crystal  symmetry  functional  ΔH$_{mix}$ relative to Li$_4$Cl$_3$Br (R$\bar{3}$m) and Li$_4$Cl$_3$I (R$\bar{3}$m) [meV/atom]
Li$_{12}$Cl$_9$IBr$_2$  C2/m  PBE+D3(BJ)  1.481